{"formula": "Si vacancy near the interface of nitridated SiO2 with the polar faces of 4H-SiC", "case": "1.3 Å into the 4H-SiC from interface 2, the C face, (000-1), of 4H-SiC against nitrided SiO2, at a site bonded to 2 C + 2 N", "xc": "TASK", "remark": "one site in one model; the defect moves or rebonds away from this site; includes a wider rearrangement of the stack; not converged with the cell's size; the same calculation in HSE06 missed its lab check", "effective correlation energy U_eff at charge state +1 [eV]": -0.41, "effective correlation energy U_eff at charge state 0 [eV]": 0.92}
{"formula": "an O vacancy near the interface of amorphous HfO2 on amorphous In2O3", "case": "1.0 Å into the amorphous HfO2 from interface 1, at a site bonded to 3 Hf + 1 In", "xc": "HISS", "remark": "one site in one model; not converged with the cell's size; a lower structure may be missing; the same calculation in HSE06 missed its lab check", "effective correlation energy U_eff at charge state +1 [eV]": -0.15}